DFT results

| crystal | method | minimum atom–atom distance between film and substrate [angstrom] | potential step due to the interface dipole [eV] |
|---|---|---|---|
| Fm-3m Pt(111) on F-43m ZnTe(110), fit 2 | r2SCAN+rVV10 | 2.47 | 1.49 |
| P-6m2 WC(10-10) on Fdd2 PdF4(010) | r2SCAN+rVV10 | 1.37 | -4.81 |
| NiSi2(111) (Fm-3m)/RuSb2(010) (Pnnm) interface | r2SCAN+rVV10 | 2.50 | 0.0250 |
| TbHg(100) (Pm-3m)/BiInO3(110) (Pna21) interface | r2SCAN+rVV10 | 2.08 | -0.601 |